{"formula": "trigonal intermetallic InSnBi", "sg": "P3m1", "xc": "mBEEF", "formation energy from the elements [eV atom⁻¹]": 0.11}
{"formula": "orthorhombic CaCu2Ge2LaSi2", "sg": "Amm2", "case": "1 + 1 superlattice", "xc": "WC", "remark": "doubtful: it includes the strain energy of another functional's geometry", "formation energy from the elements [eV atom⁻¹]": -0.52}
{"formula": "tetragonal BBi2In2P", "sg": "I-4m2", "xc": "DFT (LDA)", "formation energy from the elements [eV atom⁻¹]": 0.36}
{"formula": "Nb2NiPt", "sg": "P2/m", "case": "4 + 4 superlattice", "xc": "DFT (PBEsol)", "formation energy from the elements [eV atom⁻¹]": -0.40}
{"formula": "monoclinic CoIrNi2Si6V2", "sg": "Pc", "case": "2 + 2 superlattice", "xc": "MACE-MPA-0 (machine-learned potential)", "formation energy from the elements [eV atom⁻¹]": -0.40}
{"formula": "rock-salt calcia", "xc": "hybrid DFT (HSE06)", "formation energy from the elements [eV atom⁻¹]": -3.03, "measured": "formation enthalpy -635.09 kJ/mol, or -3.2911 eV/atom (lime, 298 K, calorimetry)"}
{"formula": "cubic intermetallic TiRhNi4", "sg": "F-43m", "xc": "RPA@r2SCAN", "formation energy from the elements [eV atom⁻¹]": -0.27}
{"formula": "orthorhombic intermetallic PdAuSn8", "sg": "C222", "case": "1 + 1 superlattice", "xc": "mBEEF", "remark": "doubtful: it includes the strain energy of another functional's geometry", "formation energy from the elements [eV atom⁻¹]": -0.16}